Simulation summary

We ran PBE on the (100) facet of Ag2 Al1 Sb1 Sr1 (space group I4mm, #107) (6.7 Å film) (remark: doubtful: it includes the strain energy of another functional's geometry) and found that its surface energy is 0.84 J/m2.

When Hf1 O8 Ti2 Zr1 (space group Cm, #8) is calculated with PBEsol, the lattice constant a is 10.82 Å, the lattice constant b is 3.881 Å and the lattice constant c is 7.756 Å.

When NaAgSc2Te2Se2 (space group P4/mmm) is calculated with PBE, the volume is 24.3 Å³/atom.

When a neutral tungsten vacancy (VW) (site 1 of 4) in S7 Se1 W4 (space group P3m1, #156) (48-atom cell, from the pure elements) is calculated with MACE-MPA-0+D3(BJ) (machine-learned potential), the formation energy is 4.61 eV.

We ran revTPSS on strontium at the barium position (SrBa) in hexagonal barium cobaltite (25% Sr) (remark: doubtful: the cells may differ in a second way, such as a distortion that only some of them made, so their differences needn't come from the stated change) and found that its density of states within about 0.4 eV of the Fermi level is 0.388 states/eV per atom.

We ran AM05 on a sheet of CoNiBr4 (space group C2/m) (1 layer) and found that its largest spin moment on one atom is 2.418 μB.

When the (0001) surface of GaInO3 (space group R-3) (14.1 Å film) is calculated with PBEsol, the surface energy is 1.18 J/m2.

We ran PBEsol on O substituting for N (site 5 of 8) in GeSi5N8 (space group Pm) (1 in 16) and found that its substitution energy is 0.95 eV.

When phosphorus at the sulfur position (PS) in S2 Se4 Sn3 (space group P-3m1, #164) (25% P) is calculated with r2SCAN, the theoretical gap between filled and empty levels is 0.000 eV.

We ran PBE on Pd1 Pt1 Si2 (space group Pmc21, #26) (remark: doubtful: it includes the strain energy of another functional's geometry) and found that its formation energy is -0.55 eV/atom.

We ran PET-OMat-S (machine-learned potential) on Ti4CoIr3Sb4 (space group P-43m) and found that its volume is 19.0 Å³/atom.

When molybdenum at the hafnium position (MoHf) (site 2 of 2) in Hf3 N4 Ti1 (space group P-1, #2) (under +1.5% of biaxial strain in the (010) plane ({110} on the underlying cubic axes), 1 in 12) is calculated with PBE, the lattice constant a is 3.131 Å, the lattice constant b is 5.553 Å, the lattice constant c is 5.588 Å, the mean distance from the doped site to its 6 nearest neighbours is 2.289 Å and the change in volume per atom is -0.420 %.

When the (100) facet of C2 Ge1 Si3 (space group C2, #5) (14.9 Å film) is calculated with SevenNet-0 (machine-learned potential), the surface energy is 1.01 J/m2.

When Sr4HfTiNb2O12 (space group I4/mmm) is calculated with PBEsol, the formation energy is -3.15 eV/atom.

When Al substituting for Sn (next to 6 S) in SnSSe (space group P3m1) (1 in 8) is calculated with r2SCAN+rVV10, the lattice constant a is 3.738 Å, the lattice constant c is 11.73 Å, the mean distance from the doped site to its 6 nearest neighbours is 2.486 Å and the change in volume per atom is -4.382 %.

We ran LDA on a sheet of CdPbO2 (space group P4mm) (1 layer) and found that its theoretical band gap is 1.74 eV.